Simulation summary

r2SCAN on HSE06 geometries gives a substitutional Ga atom in diamond (C) (+1 charge state, spin-1, near-C_3v symmetry) (remark: probably depends on the cell's size) an integrated spin density summed over all C sites of 1.89 electrons and an integrated spin density summed over all Ga sites of 0.11 electrons.

HSE06 predicts that C on Si's site next to O on C's site in 3C-SiC (space group F-43m) (3C polytype, charge +1, spin 1/2, about C3v symmetry) has an integrated spin density summed over all C sites of 0.59 electrons, an integrated spin density summed over all O sites of 0.01 electrons and an integrated spin density summed over all Si sites of 0.39 electrons.